{"formula": "cesium sodium osmium oxide CsNaOsO4", "sg": "No. 82", "xc": "DFT-PBEsol", "remark": "without LO-TO splitting", "ω_max(Γ) [cm^-1]": 884}
{"formula": "radium mercury phosphide RaHg2P2", "sg": "No. 164", "xc": "PET-MAD-S 1.6 (machine-learned potential)", "remark": "without LO-TO splitting", "ω_max(Γ) [cm^-1]": 234}
{"formula": "HgCaPH", "sg": "No. 186", "xc": "MACE-MPA-0 (machine-learned potential)", "remark": "without LO-TO splitting", "ω_max(Γ) [cm^-1]": 1404}
{"formula": "Zr-Pt-Au compound Zr5Pt4Au", "sg": "No. 123", "xc": "PET-OMat-S (machine-learned potential)", "remark": "without LO-TO splitting", "ω_max(Γ) [cm^-1]": 180}
{"formula": "Sr-Ag-Zn compound SrAgZn", "sg": "No. 189", "xc": "PET-MAD-S 1.6 (machine-learned potential)", "remark": "without LO-TO splitting", "ω_max(Γ) [cm^-1]": 145}
{"formula": "strontium cadmium tin germanide Sr3Cd2SnGe", "sg": "No. 44", "xc": "PET-OMat-S (machine-learned potential)", "remark": "without LO-TO splitting", "ω_max(Γ) [cm^-1]": 158}
{"formula": "HoAs2O4I", "sg": "No. 123", "xc": "MACE-MPA-0 (machine-learned potential)", "remark": "without LO-TO splitting", "ω_max(Γ) [cm^-1]": 467}
{"formula": "Ru-Ni-Al compound Ru4NiAl5", "sg": "No. 12", "xc": "DFT-r2SCAN", "remark": "without LO-TO splitting", "ω_max(Γ) [cm^-1]": 365}
{"formula": "lead beryllium sulfide Pb3Be2S5", "sg": "No. 139", "xc": "DFT-PBEsol", "remark": "without LO-TO splitting", "ω_max(Γ) [cm^-1]": 694}
{"formula": "gadolinium yttrium lutetium oxide GdY3Lu4O12", "sg": "No. 6", "xc": "SevenNet-0 (machine-learned potential)", "remark": "without LO-TO splitting", "ω_max(Γ) [cm^-1]": 640}
{"formula": "barium gallium vanadium oxide Ba2GaVO6", "sg": "No. 225", "xc": "PET-MAD-S 1.6 (machine-learned potential)", "remark": "without LO-TO splitting", "ω_max(Γ) [cm^-1]": 715}
{"formula": "aluminum bismuth antimonide Al4Bi3Sb", "sg": "No. 107", "xc": "DFT-HSE06", "remark": "doubtful: it relaxed to a cell whose proportions differ from the given one's by over 8%; without LO-TO splitting", "ω_max(Γ) [cm^-1]": 335}